DFT (r2SCAN) predicts that tetragonal InH$_2$F (#123) (ε_[001] = -0.75%, uniaxial) has a volume of 15.0 Å³/atom. DFT (LDA) gives trigonal Nb$_3$SnC$_2$Ge$_2$ (#156) a density of states within about 0.2 eV of the Fermi level of 0.724 states/eV per atom. LDA+U gives rhombohedral AlRuBi$_2$O$_6$ (#148) a largest spin moment on one atom of 0.703 μB. PBE+D3(BJ) predicts that monoclinic HfSeTe (#12) (-1.5% axial strain along [010] at fixed cross-section) has a density of states at the Fermi level of 0.165 states/eV per atom, an energy relative to the unstrained cell of 1.673 meV/atom and a uniaxial stress, positive in tension of -1.298 GPa.